compound	space group	functional	remark	ΔH_f [eV atom⁻¹]	measured
CdBi3N	Pm-3m, cubic	r²SCAN	-	0.62	-
BaZnSi	P6_3/mmc, hexagonal	r²SCAN	-	-0.47	-
Ta2ZrN3	P-62c	r²SCAN-L	-	-1.43	-
BeCd2ZnTe4	R3m, rhombohedral	LAK	doubtful: it includes the strain energy of another functional's geometry	-0.47	-
YTiN2	R-3m, rhombohedral	HSE	-	-1.72	-
MnCoGa	I4mm, tetragonal	RPA@PBEsol	doubtful: it includes the strain energy of another functional's geometry	-0.16	-
Mg2SiGeP4	I-4, tetragonal	AM05	-	-0.32	-
WV2B6	P6/mmm, hexagonal	MS2	doubtful: it includes the strain energy of another functional's geometry	-0.48	-
In3AlP2Sb2	Cm, monoclinic	LDA	doubtful: it includes the strain energy of another functional's geometry	-0.15	-
GaAl7As8	P3m1	r²SCAN	-	-0.60	-
Pb5SeTe4	C2/m, monoclinic	r²SCAN	-	-0.54	-
TlIn4I5	Immm, orthorhombic	HSE	-	-0.62	-
CrAlH6	R-3, rhombohedral	LDA	doubtful: it includes the strain energy of another functional's geometry	0.07	-
Mo4Ir3Pt	Fmm2, orthorhombic	LDA	doubtful: it includes the strain energy of another functional's geometry	-0.35	-
ScHf2N3	Immm, orthorhombic	LDA	doubtful: it includes the strain energy of another functional's geometry	-2.51	-
ZrTiMo2N2	Pm, monoclinic	r²SCAN	-	-0.91	-
chalcopyrite copper gallium diselenide	I-42d, tetragonal	r²SCAN	-	-0.58	formation enthalpy -316.6 kJ/mol
IrNiCuAl	F-43m, cubic	PET-OMat-S (machine-learned potential)	-	-0.39	-
InGa4N4Sb	R3m, rhombohedral	LDA	-	-0.55	-
Mo2SSe2Te	R3m, rhombohedral	rVV10	-	-0.55	-
PtAl3	Cmcm, orthorhombic	HSE	-	-0.62	-
MgZn5Se6	P3m1, trigonal	PET-MAD-S 1.6 (machine-learned potential)	-	-0.96	-
Y4S4TeSe	C2/m	r²SCAN	-	-2.27	-
chalcopyrite magnesium silicon nitride	-	PET-OMat-S+D3(BJ) (machine-learned potential)	-	-1.33	-